DFT results

Formula, Space group, System, Functional, Remark, Result
Sc2SiSe, "Cmcm, #63", "(010) facet, thickness t = 10.4 Å", WC, -, density of electronic states g(E) within roughly 0.2 eV on either side of the Fermi level 0.480 states/eV per atom
NbSn2S4Se2, C2/m, "sheet, 1 layer", r2SCAN+D3(BJ), -, mean nearest-neighbour distance 2.545 Å; vertical distance between the top and bottom atoms 3.170 Å; lattice parameter a 3.597 Å; lattice constant b 19.63 Å
Mo2Ta2C3, "C2/m, #12", "(010) facet, thickness t = 4.6 Å", r2SCAN+D3(BJ), -, γ_surf 3.58 J/m²
Mn2TiS6, -, "neutral manganese vacancy (V_{Mn}) in a sheet, relative to the pure elements, supercell of 27 atoms", DFT-LDA, doubtful: it includes the strain energy of another functional's geometry, formation energy 3.73 eV
PdIn, Pm-3m, "Ta substituting for In, 1 in 16", r²SCAN, -, density of electronic states g(E) within roughly 0.4 eV on either side of the Fermi level 0.404 states/eV per atom
Ga2IrZr, "Cmcm, #63", "(010) facet, thickness t = 9.7 Å", r²SCAN, -, mean nearest-neighbour distance 2.602 Å; geometric slab thickness excluding atomic radii 7.434 Å; shortest interatomic contact 2.525 Å
MgBaF4, "Cmc21, #36", "(010) facet, thickness t = 7.3 Å", BEEF-vdW, -, electron affinity 1.98 eV
thortveitite-type Sc2Ge2O7, C2/m, "Mn substituting for Ge, 1 in 6", DFT-LDA, -, net spin magnetic moment per cell 3 Bohr magnetons; largest local spin magnetic moment μ_spin 2.655 Bohr magnetons